DFT results

Hf2Cu2In2Se5S (Pm) ([100] axis strained uniaxially by -3%) was studied in HSE06 (remark: doubtful: the step to a band edge, which was taken from another method's bands, may not hold here), where its calculated band gap equals 0.9 eV.
ScSiTe3 (P-31m) was studied in rVV10, where its formation energy equals -0.6 eV per atom.
Within BLYP, Mn2SeTe (Pmmn) (on the lattice of Cd2SeTe) is found to have a magnetic moment of 2.5 μB per atom.
Within LDA, AlB4NP4 (R3m) (remark: doubtful: it includes the strain energy of another functional's geometry) is found to have a formation energy of -0.2 eV per atom.
Within r2SCAN, Ti2Ru7 (Fmmm) (on the lattice of Ti2Co7) is found to have a mean distance to the nearest neighbour of 2.348 Å and a mean distance from the Ru site to its first shell of neighbours of 2.568 Å.
Within PBEsol, zirconium(IV) nitride (R-3m) is found to have a formation energy of -1.7 eV per atom.
Within vdW-DF-cx, GaCdInF6 (P312) is found to have a calculated smallest direct gap of 2.783 eV.
RhTa (Pmma) was studied in r2SCAN+rVV10 (remark: doubtful: it includes the strain energy of another functional's geometry), where its formation energy equals -0.5 eV per atom.